DFT results

formula & symmetry & system & theory & ω at 50% κ_ph accumulation (100 nm grains) [cm^-1] & ω at 90% κ_ph accumulation (100 nm grains) [cm^-1] \\
\hline
ScAlO3 & #11 & at 600 K & r2SCAN & 141 & 406 \\
Zr2S & #58 & at 600 K & r2SCAN & 80 & 143 \\
Fe3OF5 & C2/m & at 600 K & r²SCAN+U & 83 & 216 \\
MnGe2Se4 & #166 & at 300 K & r²SCAN+rVV10 & 70 & 105 \\
CaCN2 & #166 & at 600 K & r2SCAN & 128 & 228 \\
SrSnOTe & #62 & at 300 K & r²SCAN+rVV10 & 38 & 141 \\
HfNBr & #59 & at 300 K & r²SCAN+rVV10 & 104 & 491 \\
MoTe2 & #187 & at 300 K & r²SCAN+rVV10 & 63 & 101 \\